With PBE, we obtain for Si4Ge3 [C2/m] an average distance from the Si site to the atoms in its nearest-neighbour shell of 2.914 angstrom. Calculations on SiC [Pm] (same cell size and shape as GeC) with PBE (remark: doubtful) yield an average distance from the Si site to the atoms in its nearest-neighbour shell of 2.037 angstrom. With PBE, we obtain for Ni3PtSi4 [Pm] (remark: doubtful: the result may have an error that comes from the set-up or the analysis) an average distance from the Si site to the atoms in its nearest-neighbour shell of 2.445 angstrom. With PBEsol, we obtain for Ni3CoSi4 [Pm] an average distance from the Si site to the atoms in its nearest-neighbour shell of 2.366 angstrom. With PBE, we obtain for NiPdSi2 [P2_1/m] an average distance from the Si site to the atoms in its nearest-neighbour shell of 2.469 angstrom. Calculations on HfSiO4 [C2/m] with PBEsol yield an average distance from the Si site to the atoms in its nearest-neighbour shell of 1.877 angstrom.